{"formula": "trigonal MgZn₂P₂", "sg": "P3̄m1", "xc": "r²SCAN", "density [g/cm³]": 4.17, "energy above competing phases [meV/atom]": -28, "cohesive energy [eV/atom]": 2.77}
{"formula": "tetragonal BaCd₂Zn₂Se₄S", "sg": "P4̄m2", "xc": "r2SCAN+rVV10", "density [g/cm³]": 5.47, "energy above competing phases [meV/atom]": 54, "cohesive energy [eV/atom]": 3.30}
{"formula": "orthorhombic Zn₂GaGeI₃", "sg": "Pmm2", "xc": "r²SCAN", "density [g/cm³]": 4.82, "energy above competing phases [meV/atom]": 76, "cohesive energy [eV/atom]": 2.30}
{"formula": "cubic TiIr₂Be", "sg": "Fm3̄m", "xc": "r²SCAN", "density [g/cm³]": 14.13, "energy above competing phases [meV/atom]": -43, "cohesive energy [eV/atom]": 6.57, "states at Fermi level [per eV per atom]": 0.02}